Simulation summary

transition-state theory on r2SCAN+rVV10 run on Ru(0001) (clean surface), reaction MoCl5 → MoCl4* + Cl* at a full inhibitor layer of trimethoxy(propyl)silane (bound by Si(nPr)(OMe)3 → SiC6H15O3* + ½ H2; 1.9 per nm²), less one molecule per cell,, 1.57 nm² slab cell, gas phase at 10 Pa (remark: not checked against measurements; other bonds change too; the product can fall back, so it assumes a further step that takes 1 s; with estimated vibrations) finished: log10 of net reaction events per site per second at 250 °C, disregarding competing reactions = 4.0, log10 of net reaction events per site per second at 400 °C, disregarding competing reactions = 3.5, log10 of net reaction events per site per second at 550 °C, disregarding competing reactions = 3.0
transition-state theory on rev-vdW-DF2//r2SCAN+rVV10 run on Cu(111) (clean surface), reaction Ru(tmm)(CO)3 → Ru(tmm)(CO)2* + CO* (Ru(tmm)(CO)3 = tricarbonyl(trimethylenemethane)ruthenium) at a full inhibitor layer of ethanethiol (bound by EtSH → C2H5S* + ½ H2; 6.1 per nm²), 1.48 nm² slab cell, gas phase at 10 Pa (remark: not checked against measurements; a surface atom is drawn up, over an unknown barrier; no saddle was found; the product can fall back, so it assumes a further step that takes 1 s; the products lie above the transition state; with estimated vibrations) finished: log10 of net reaction events per site per second at 150 °C, disregarding competing reactions = -30.5, log10 of net reaction events per site per second at 250 °C, disregarding competing reactions = -27.2, log10 of net reaction events per site per second at 350 °C, disregarding competing reactions = -25.0